[r2SCAN] Hf3Fe2In (P4/mmm), (110) surface, 12.9 Å film: mean distance to the closest neighbouring atom = 2.679 Å, slab thickness between the outermost nuclei = 11.12 Å, shortest interatomic contact = 2.470 Å
[r2SCAN] RuPtP (No. 216), (110) face, 7.8 Å film: mean distance to the closest neighbouring atom = 2.344 Å, slab thickness between the outermost nuclei = 5.887 Å, shortest interatomic contact = 2.276 Å
[r2SCAN] Ti8Nb (No. 139), (001) face, 6.0 Å film: mean distance to the closest neighbouring atom = 2.760 Å, slab thickness between the outermost nuclei = 3.833 Å, shortest interatomic contact = 2.728 Å
[HSE06] AgCd2AlSe4 (No. 121), (100) face, 9.0 Å film: mean distance to the closest neighbouring atom = 2.449 Å, slab thickness between the outermost nuclei = 9.355 Å, shortest interatomic contact = 2.332 Å
[HSE06] Pb7S2Se2Te3 (P-1), (100) surface, 8.9 Å film: mean distance to the closest neighbouring atom = 2.912 Å, slab thickness between the outermost nuclei = 7.839 Å, shortest interatomic contact = 2.751 Å
[PBEsol] RuIn3, (100) film, about 10 Å thick, with Al for the outermost In: mean distance to the closest neighbouring atom = 2.589 Å, vertical distance between the top and bottom atoms = 8.866 Å, shortest interatomic distance between a substituted site and the remainder of the film = 2.422 Å
[r2SCAN] Ti3Al (P63/mmc), (10-10) surface, 4.9 Å film: mean distance to the closest neighbouring atom = 2.638 Å, slab thickness between the outermost nuclei = 3.159 Å, shortest interatomic contact = 2.566 Å
[r2SCAN] CuAl4 (R-3m), (10-11) surface, 7.3 Å film: mean distance to the closest neighbouring atom = 2.583 Å, slab thickness between the outermost nuclei = 5.915 Å, shortest interatomic contact = 2.492 Å
[r2SCAN] TaMo (No. 129), (100) face, 4.8 Å film: mean distance to the closest neighbouring atom = 2.594 Å, slab thickness between the outermost nuclei = 3.097 Å, shortest interatomic contact = 2.302 Å
[r2SCAN+D3(BJ)] TaW2S6 (No. 8), two-dimensional crystal, 1 layer: mean distance to the closest neighbouring atom = 2.413 Å, vertical distance between the top and bottom atoms = 3.119 Å, unit-cell parameter a = 3.236 Å, b-axis lattice constant = 16.83 Å
[r2SCAN] Au3CuIn2Sn6 (No. 164), (10-10) face, 7.6 Å film: mean distance to the closest neighbouring atom = 2.762 Å, slab thickness between the outermost nuclei = 7.201 Å, shortest interatomic contact = 2.638 Å
[HSE06] SrGeF6 (Fm-3m), (110) surface, 8.9 Å film: mean distance to the closest neighbouring atom = 1.868 Å, slab thickness between the outermost nuclei = 8.351 Å, shortest interatomic contact = 1.736 Å
[r2SCAN] BaNiGa3 (I4mm), (100) surface, 6.6 Å film: mean distance to the closest neighbouring atom = 2.617 Å, slab thickness between the outermost nuclei = 4.912 Å, shortest interatomic contact = 2.376 Å
[r2SCAN] K2SCl6 (No. 12), (001) face, 11.1 Å film: mean distance to the closest neighbouring atom = 2.544 Å, slab thickness between the outermost nuclei = 8.342 Å, shortest interatomic contact = 2.302 Å
[HSE06] ordered In0.75Ga0.25P (No. 121), (100) face, 8.7 Å film: mean distance to the closest neighbouring atom = 2.459 Å, slab thickness between the outermost nuclei = 8.491 Å, shortest interatomic contact = 2.261 Å
[r2SCAN] Ta4Nb4Mo (I4/mmm), (110) surface, 13.8 Å film: mean distance to the closest neighbouring atom = 2.768 Å, slab thickness between the outermost nuclei = 11.54 Å, shortest interatomic contact = 2.684 Å
[PBEsol] BaB6 (No. 221), (110) face, 6.0 Å film: mean distance to the closest neighbouring atom = 1.867 Å, slab thickness between the outermost nuclei = 4.605 Å, shortest interatomic contact = 1.607 Å
[r2SCAN] NbIr2 (No. 141), (001) face, 18.0 Å film: mean distance to the closest neighbouring atom = 2.721 Å, slab thickness between the outermost nuclei = 16.02 Å, shortest interatomic contact = 2.692 Å
[HSE06] SrLaAgSTe2 (Cmcm), (010) surface, 14.4 Å film: mean distance to the closest neighbouring atom = 2.805 Å, slab thickness between the outermost nuclei = 12.65 Å, shortest interatomic contact = 2.683 Å
[r2SCAN] Ir2Pt (P-3m1), (0001) surface, 6.7 Å film: mean distance to the closest neighbouring atom = 2.702 Å, slab thickness between the outermost nuclei = 4.378 Å, shortest interatomic contact = 2.702 Å
[PBEsol] CoPt3Ni3, (010)-oriented film, about 7 Å thick (on the ordered crystal's own axes), with Pd for the outermost Pt: mean distance to the closest neighbouring atom = 2.477 Å, vertical distance between the top and bottom atoms = 5.875 Å, shortest interatomic distance between a substituted site and the remainder of the film = 2.528 Å
[HSE06] FeSeS (No. 198), (001) face, 8.3 Å film: mean distance to the closest neighbouring atom = 2.242 Å, slab thickness between the outermost nuclei = 7.035 Å, shortest interatomic contact = 2.217 Å
[r2SCAN] Rh3Al (No. 139), (100) face, 3.8 Å film: mean distance to the closest neighbouring atom = 2.552 Å, slab thickness between the outermost nuclei = 1.903 Å, shortest interatomic contact = 2.551 Å
[r2SCAN] ScAu3 (No. 59), (100) face, 4.8 Å film: mean distance to the closest neighbouring atom = 2.788 Å, slab thickness between the outermost nuclei = 3.045 Å, shortest interatomic contact = 2.739 Å
[r2SCAN] NbPt3Al2 (No. 123), (101) face, 8.2 Å film: mean distance to the closest neighbouring atom = 2.564 Å, slab thickness between the outermost nuclei = 7.249 Å, shortest interatomic contact = 2.482 Å
[r2SCAN] Zr3Cu4Al2 (No. 12), (110) face, 7.6 Å film: mean distance to the closest neighbouring atom = 2.552 Å, slab thickness between the outermost nuclei = 6.459 Å, shortest interatomic contact = 2.391 Å
[r2SCAN] V2Sn (No. 139), (100) face, 8.1 Å film: mean distance to the closest neighbouring atom = 2.538 Å, slab thickness between the outermost nuclei = 6.834 Å, shortest interatomic contact = 2.399 Å
[r2SCAN] RuNi5 (No. 59), (010) face, 7.5 Å film: mean distance to the closest neighbouring atom = 2.425 Å, slab thickness between the outermost nuclei = 6.064 Å, shortest interatomic contact = 2.385 Å
[r2SCAN] ScPt2Si2 (No. 129), (100) face, 11.6 Å film: mean distance to the closest neighbouring atom = 2.485 Å, slab thickness between the outermost nuclei = 10.50 Å, shortest interatomic contact = 2.310 Å
[r2SCAN] Sc4SiPS2 (No. 119), (100) face, 5.2 Å film: mean distance to the closest neighbouring atom = 2.606 Å, slab thickness between the outermost nuclei = 3.187 Å, shortest interatomic contact = 2.584 Å
[r2SCAN] Cu2SnS3 (No. 36), (100) face, 17.0 Å film: mean distance to the closest neighbouring atom = 2.285 Å, slab thickness between the outermost nuclei = 15.59 Å, shortest interatomic contact = 2.214 Å
[PBEsol] Ti2MoMn3, (110)-oriented film, about 8 Å thick, with Re for the outermost Mn: mean distance to the closest neighbouring atom = 2.540 Å, vertical distance between the top and bottom atoms = 6.436 Å, shortest interatomic distance between a substituted site and the remainder of the film = 2.544 Å